r2SCAN run on amorphous In-Ga-Zn-O (In:Ga:Zn = 1:1:2), O atom (bonded to 1 Ga and 3 Zn; 2.60 Å from the defect) at an O vacancy holding one H (charge -1; as H on metal; the missing O was bonded to 2 Ga and 1 Zn; nearest metals Ga at 1.5 Å, Ga at 1.7 Å, Zn at 2.1 Å, Zn at 3.2 Å and Zn at 3.4 Å) (remark: such values missed their lab check; a learned potential made the glass; metals trap two of the electrons, and in HSE06 such forms are almost never as stable as charge +1) finished: quadrupole coupling C_Q of ¹⁷O = 3.01 MHz, field-gradient asymmetry η = 0.39
r2SCAN run on non-crystalline In-Ga oxide of metal composition In:Ga = 1:1, O atom (bonded to 1 In and 2 Ga; 2.89 Å from the defect) at interstitial H (charge -1; as a hydroxyl; nearest metals Ga at 2.4 Å, Ga at 2.6 Å, Ga at 2.6 Å, In at 2.7 Å and In at 3.4 Å) (remark: such values missed their lab check; a learned potential made the glass; metals trap two of the electrons, and in HSE06 such forms are almost never as stable as charge +1; the sign means little, as η is near 1) finished: quadrupole coupling C_Q of ¹⁷O = 3.11 MHz, field-gradient asymmetry η = 0.92
HSE06 on r²SCAN geometries run on non-crystalline In-Ga oxide of metal composition In:Ga = 2:1, O atom (bonded to 2 In and 2 Ga; 2.32 Å from the defect) at an O vacancy (charge +2; the missing O was bonded to 3 In; nearest metals In at 2.3 Å, In at 2.6 Å, Ga at 2.9 Å, In at 3.3 Å and Ga at 3.4 Å) (remark: such values missed their lab check; a learned potential made the glass) finished: quadrupole coupling C_Q of ¹⁷O = 3.22 MHz
r2SCAN run on non-crystalline Ga-Zn oxide of metal composition Ga:Zn = 1:1, O atom (bonded to 3 Ga and 1 Zn; 3.43 Å from the defect) at interstitial H (charge +1; as a hydroxyl; nearest metals Ga at 2.4 Å, Ga at 2.4 Å, Zn at 2.5 Å, Zn at 2.6 Å and Zn at 2.9 Å) (remark: such values missed their lab check; a learned potential made the glass; the sign means little, as η is near 1) finished: quadrupole coupling C_Q of ¹⁷O = 3.12 MHz, field-gradient asymmetry η = 0.99